DFT results

CoNi2Al8 [P-1], cell parameters taken from CoNi2Sn8; MACE-MPA-0 (machine-learned potential); bulk modulus 13 GPa